First-principles data

| formula | space group | case | functional | remark | result |
|---|---|---|---|---|---|
| ordered Cd$_{0.8}$Zn$_{0.2}$Se | R3m | - | PET-OMat-S (machine-learned potential) | - | shear modulus (Hill average) 16.80 GPa; Young's modulus (Hill average) 44.88 GPa; elastic constant C11 70.52 GPa; elastic constant C12 33.21 GPa; elastic constant C13 30.27 GPa; elastic constant C33 81.50 GPa |
| AuBa$_6$Pt$_2$ | P$\bar{3}$1m | Ba-site Sr ($\mathrm{Sr_{Ba}}$), 1 of 18 replaced | DFT (r2SCAN) | - | density of states within about 0.4 eV of the Fermi level 0.665 states/eV per atom |
| LaN$_2$OTa(010) surface | Pbcm | 5.6 Å thick film | vdW-DF | doubtful: it includes the strain energy of another functional's geometry | surface energy 1.41 J/m2 |
| ordered IrGa$_{0.2}$Al$_{0.8}$ | P4/mmm | neutral Al monovacancy ($\mathrm{V_{Al}}$) (site 2 of 2), supercell size: 40 atoms | r2SCAN+SOC | - | density of states within about 0.4 eV of the Fermi level 0.142 states/eV per atom |
| beta-Al2TiO5 | Cmcm | Cr substituting for Ti, 1 in 6 | r2SCAN+rVV10 | - | computed widest gap near the Fermi level 1.335 eV; computed gap between filled and empty levels 1.335 eV |
| F$_8$MgO$_2$V$_2$ | C2/m | ultrathin sheet, 2L | HSE06+D3(BJ) | - | computed band gap 5.45 eV |
| BiSbSeTe$_2$ | - | Sb-site Sn ($\mathrm{Sn_{Sb}}$) in a sheet, 1 of 7 replaced | HSE12s | - | computed widest gap near the Fermi level 0.495 eV; net spin moment of the cell 1 μB; largest spin moment on one atom 0.173 μB |
| AuBa$_8$In$_2$ | C2/m | - | PET-MAD-S 1.6 (machine-learned potential) | without LO-TO splitting | highest zone-center phonon frequency 98 cm-1 |
| AuBiCa | Cmc2$_1$ | neutral Ca monovacancy ($\mathrm{V_{Ca}}$), supercell size: 24 atoms | DFT (PBEsol) | doubtful: the average over energy may be far from the value at the Fermi level itself, and can even change the other way | density of states within about 0.4 eV of the Fermi level 0.239 states/eV per atom |
| HfNb2Ga2 | P4/mbm | - | r2SCAN+SOC | - | volume 17.4 Å³/atom |
| C$_3$GeSi$_4$(110) surface | Pmc2$_1$ | 8.6 Å thick film | DFT-LDA | - | electron affinity 4.43 eV |
| MgInAlO4 | Cm | - | M05-2X | - | computed widest gap near the Fermi level 7.762 eV; computed gap between filled and empty levels 7.762 eV |
| Co$_4$Cu$_2$Ni(11$\bar{2}$0) surface | R3m | 3.7 Å thick film | r2SCAN+rVV10 | doubtful: it includes the strain energy of another functional's geometry | surface energy 2.61 J/m2 |
| In$_3$Ni$_2$(11$\bar{2}$0) surface | P$\bar{3}$m1 | 8.7 Å thick film | AM05 | doubtful: it includes the strain energy of another functional's geometry | surface energy 1.22 J/m2 |
| Al$_2$GaN$_5$Sc$_2$ | R3m | neutral Al monovacancy ($\mathrm{V_{Al}}$) (site 1 of 2), supercell size: 40 atoms | DFT (PBEsol) | - | computed widest gap near the Fermi level 1.165 eV; computed gap between filled and empty levels 0.000 eV |
| Ca4YIn5 | P4/mmm | (110) surface, 5.4 Å film | hybrid DFT (HSE06) | - | density of states within about 0.2 eV of the Fermi level 0.690 states/eV per atom |